Computed values

compound; symmetry; measured; method; result
Sr3Ni2Ga3; C2/m; -; DFT (r2SCAN); "ρ_calc 5.03 g/cm3; E_compound − E_competing phases 47 meV per atom; cohesive energy per atom 3.29 eV/atom; DOS at the Fermi level 0.47 per eV per atom"
paraelectric lithium niobate; R-3c, No. 167; LiNbO3 (trigonal 3m, R3c): density = 4.64 g/cm³ (single crystal); r²SCAN+rVV10; "ρ_calc 4.65 g/cm3; E_compound − E_competing phases 34 meV per atom; cohesive energy per atom 6.17 eV/atom"
rhombohedral Sn2Te3; R-3m, No. 166; -; DFT (r2SCAN); "ρ_calc 6.28 g/cm3; E_compound − E_competing phases 2 meV per atom; cohesive energy per atom 2.88 eV/atom; DOS at the Fermi level 0.53 per eV per atom"
monoclinic Ta2Ni7; C2/m, No. 12; -; DFT (r2SCAN); "ρ_calc 12.03 g/cm3; E_compound − E_competing phases 28 meV per atom; cohesive energy per atom 5.66 eV/atom; DOS at the Fermi level 0.66 per eV per atom"